First-principles data

According to RPBE//r2SCAN+rVV10, the etch step (*O)3Si(CH3) + HCl(g) → (*O)2SiCl(CH3) + *OH (HCl breaking the Si-O back bond) on α-cristobalite SiO2(101) with a surface Si-CH3 density of 4.9 nm⁻² (simulation cell of 1.63 nm²) (remark: not checked against measurements) has a binding energy of the reactant to the surface (negative if bound) of 0.03 eV, a reaction energy ΔEr (product relative to isolated reactants) of 1.24 eV and a reaction energy from separated reactants to product at the most favorable site found of 0.63 eV.